- C [Fd-3m], Cr on C's site, charge -1, spin 1/2, about D2d symmetry, nucleus: C with 3 C at 1.50 Å and 1 Cr at 1.78 Å, 1.78 Å from the atom with the most spin, mean of 4 alike: r²SCAN on HSE06 geometries (remark: in a test radical the isotropic part was over 25% off the all-electron value) isotropic ¹³C hyperfine coupling a -16.2 MHz, axial ¹³C hyperfine coupling b (A∥ = a + 2b) 0.80 MHz
- 4H-SiC, Be dopant on a Si site next to a Mg dopant on a Si site (Be_Si–Mg_Si), 4H polytype, charge -1, spin 1/2, on the hexagonal site of Si and the hexagonal site of Si, about C1 symmetry, nucleus: C with 4 Si at 1.88 to 1.91 Å, 2.89 Å from the atom with the most spin: HSE06 (remark: may be spin-contaminated) isotropic ¹³C hyperfine coupling a 14.0 MHz, axial ¹³C hyperfine coupling b (A∥ = a + 2b) 9.62 MHz, net spin on the atom (in its Voronoi cell) 0.082 electrons, net s spin on the atom (in its PAW sphere) 0.004 electrons, net p spin on the atom (in its PAW sphere) 0.050 electrons